Calculated properties

Na2TaNbO6 in P4mm
functional: vdW-DF2
remark: doubtful
m<sub>e</sub>*: 0.44 m_e

AsN<sub>5</sub>P<sub>2</sub> in Cm
functional: AM05
m<sub>e</sub>*: 0.81 m_e

GaInSSe in R3m
functional: r2SCAN+rVV10
m<sub>e</sub>*: 0.15 m_e

Bi<sub>3</sub>SbTe<sub>6</sub> in Pm, 2D slab, layer count 1
functional: DFT-LDA
m<sub>e</sub>*: 0.09 m_e

InAlO3 in R32
functional: PBE+D3
m<sub>e</sub>*: 0.27 m_e

O<sub>4</sub>SiSn in C222<sub>1</sub>
functional: GGA-PBEsol
m<sub>e</sub>*: 0.54 m_e

Cu<sub>2</sub>Hf<sub>4</sub>LiNaSe<sub>10</sub> in Amm2
functional: revPBE
remark: doubtful
m<sub>e</sub>*: 0.55 m_e

BiO<sub>10</sub>P<sub>2</sub>Sb in P-1
functional: GGA-PBEsol
m<sub>e</sub>*: 1.23 m_e

alpha-PtO2 in P-3m1, sheet, 4 layers
functional: LDA (VWN)
m<sub>e</sub>*: 0.90 m_e

CaLi<sub>4</sub>Nb<sub>4</sub>O<sub>14</sub>Sr in Amm2
functional: r2SCAN+rVV10
m<sub>e</sub>*: 0.56 m_e

lead tetrafluoride in I4/mmm
functional: DFT-LDA
m<sub>e</sub>*: 0.56 m_e

BiCa<sub>8</sub>O<sub>2</sub>Sb<sub>3</sub> in Amm2
functional: r2SCAN meta-GGA
m<sub>e</sub>*: 0.24 m_e